Rh₅Cu₂ (space group No. 71), uniaxial strain ε = +2.4% along [001] / PET-OMAD-S (machine-learned potential) / energy relative to the unstrained cell: 6.245 meV/atom / uniaxial stress, positive in tension: 6.058 GPa
Ga8TeSe4S3 (space group P3m1), -0.8% biaxial strain in the (0001) plane / rev-vdW-DF2 / energy relative to the unstrained cell: 1.240 meV/atom / mean in-plane stress, positive in tension: -0.917 GPa
HfSn₂Se₆ (space group No. 148), biaxially strained by -2% in the (0001) plane / rev-vdW-DF2 / energy relative to the unstrained cell: 6.251 meV/atom / mean in-plane stress, positive in tension: -2.067 GPa
Mo3Rh (space group Pm-3n), +0.75% biaxial strain in the (110) plane / MACE-MPA-0 (machine-learned potential) / energy relative to the unstrained cell: 1.710 meV/atom / mean in-plane stress, positive in tension: 2.349 GPa
titanite-type CaGe2O5 (space group C2/c), +2.4% biaxial strain in the (100) plane, other dimensions held / DFT (r2SCAN) / energy relative to the unstrained cell: 13.66 meV/atom / mean in-plane stress, positive in tension: 8.125 GPa
RuO₄ (space group No. 15), (001)-plane biaxial strain: +2%, cell clamped out of plane / rev-vdW-DF2 / energy relative to the unstrained cell: 0.105 meV/atom / mean in-plane stress, positive in tension: 0.478 GPa
NiRu3Co2 (space group Amm2), +4.5% biaxial strain in the (100) plane, other dimensions held / PET-OMat-S (machine-learned potential) / energy relative to the unstrained cell: 72.84 meV/atom / mean in-plane stress, positive in tension: 19.11 GPa
Cd₄SeTeS₂ (space group No. 38), (100)-plane biaxial strain: +1.6%, cell clamped out of plane / DFT (LDA) / energy relative to the unstrained cell: 5.350 meV/atom / mean in-plane stress, positive in tension: 1.880 GPa
scheelite-type KTcO4 (space group I41/a), -0.8% biaxial strain in the (001) plane / PET-OMat-S (machine-learned potential) / energy relative to the unstrained cell: 0.226 meV/atom / mean in-plane stress, positive in tension: -0.258 GPa
alpha-MoB2 (space group P6/mmm), -0.5% uniaxial strain along [1-100] / PET-OMAD-S (machine-learned potential) / energy relative to the unstrained cell: 0.340 meV/atom / uniaxial stress, positive in tension: -2.413 GPa
ZrTe₅ (space group No. 63), ε = +1.5% along [001], all other strain components zero / rev-vdW-DF2 / energy relative to the unstrained cell: 1.568 meV/atom / uniaxial stress, positive in tension: 0.925 GPa
SrRuFeO₆ (space group No. 163), biaxially strained by -1.5% in the (0001) plane / CHGNet 0.3.0 (machine-learned potential) / energy relative to the unstrained cell: 2.004 meV/atom / mean in-plane stress, positive in tension: -1.608 GPa
Pb₄SnS₃Se₂ (space group No. 139), biaxially strained by +3.6% in the (110) plane / DFT (r2SCAN) / energy relative to the unstrained cell: 25.96 meV/atom / mean in-plane stress, positive in tension: 3.600 GPa
KBa₂O₆I (space group No. 148), ε = +1.6% along [112̄0], all other strain components zero / DFT (PBEsol) / energy relative to the unstrained cell: 1.044 meV/atom / uniaxial stress, positive in tension: 1.618 GPa
PtCo₃Ni (space group No. 160), ε = +1.5% along [010], all other strain components zero / PET-OMat-S (machine-learned potential) / energy relative to the unstrained cell: 3.119 meV/atom / uniaxial stress, positive in tension: 5.329 GPa
SnSSe (space group P63mc), +2% biaxial strain in the (0001) plane / DFT (LDA) / energy relative to the unstrained cell: 7.819 meV/atom / mean in-plane stress, positive in tension: 2.607 GPa